1. BiK3Nb2O9 (P4mm, #99), under biaxial strain of +2.4% in the (001) plane: GGA-PBE V/N 14.4 Å³ per atom
2. Li5Se5Ta (C2/m, #12): LAK V/N 22.1 Å³ per atom
3. MgCd2S3 (P63mc), -2% biaxial strain in the (10-10) plane: PET-MAD-S 1.6 (machine-learned potential) V/N 24.0 Å³ per atom
4. O6Pb2TiZr (Pmm2, #25): GGA-PBE V/N 14.4 Å³ per atom